compound, symmetry, case, functional, Bader charge on Pt for defect charge state q = +2 [e], Bader charge on Pt for defect charge state q = +1 [e], Bader charge on Pt for defect charge state q = 0 [e], Bader charge on Pt for defect charge state q = -2 [e], Bader charge on Pt for defect charge state q = -3 [e]
ordered In0.125Al0.875N, Cm, "Pt_Al defect, ordered compound, not a random alloy, Wyckoff site 2a, 4 × N at d_avg = 1.91 Å", r2SCAN meta-GGA, 1.00, 0.82, 0.63, -0.12, -0.56